Calculated properties

compound & case & theory & remark & core-level Ti 2p3/2 binding-energy shift (relative to the substrate's own line) [eV] \\
\hline
clean C54-TiSi$_{2}$(001) & surface Ti atom (bonded to 8 Si, and to Cl of the adsorbate; 0.1 Å above the adsorbate-free surface's top heavy atom; one of 2 alike) beside intact adsorbed TaCl5, adsorbed at an areal density of 0.64/nm² & PBEsol ΔSCF on r2SCAN+rVV10 geometries & its lab check passed, but had no case like this; the thin slab distorts; the surface is metastable, as it has a lower form; at best metastable, as a reacted form is lower & 0.65 \\
bare TiN (100) substrate & surface Ti atom (bonded to 4 N, and to N of the adsorbate; 0.2 Å below the adsorbate-free surface's top heavy atom; one of 2 alike) beside adsorbed atomic N, adsorbed at an areal density of 0.86/nm² & PBEsol ΔSCF on r2SCAN+rVV10 geometries & its lab check passed, but had no case like this; a bond of the surface opens & -0.11 \\